DFT results

formula, space group, functional, "near-Fermi-level density of states (DOS, window half-width ≈ 0.2 eV) [states/eV per atom]", "Drude ħω_p (rms average over x, y and z) [eV]", in-plane Drude plasma frequency [eV], "bare c-axis plasma frequency ω_p,c [eV]", mean ρ_0 × λ over crystal directions [10⁻¹⁶ Ω m²], basal-plane resistivity scaling figure of merit (ρ_0λ) [10⁻¹⁶ Ω m²]
CaLa2PtO, P4/mmm, DFT-r2SCAN, 0.675, 4.316, 4.066, 4.776, 13.88, 15.61